Computed values

HSE06 (partly with r²SCAN force constants) + T-matrix and Boltzmann transport run on indium gallium zinc oxide (ZnInGaO4) [R3m, #160], substitutional sulfur impurity at the oxygen site (S_{O}), ordered configuration, O site (1 Ga, 3 Zn neighbors), charge state q = 0, n_def = 1 × 10²⁰ cm⁻³ (remark: the same calculation in r2SCAN missed its lab check; the real, disordered material conducts heat much less well) finished: average phonon-defect relaxation rate 1/τ at 0.5 THz, force-constant change only = 0.0038 ns⁻¹, average phonon-defect relaxation rate 1/τ at 1.5 THz, force-constant change only = 0.69 ns⁻¹
rev-vdW-DF2 run on reaction Ru(CH3)Cp(CO)2* + O* → Ru(CH2)Cp(CO)2* + OH* on Ru(0001) precovered with 10.1 O per nm², surface cell area 1.59 nm² (remark: this method missed its lab check on clean surfaces' barriers; the barrier may be too high, as the path starts above the reactants' lowest state) finished: barrier height from the separately adsorbed reactants = 1.83 eV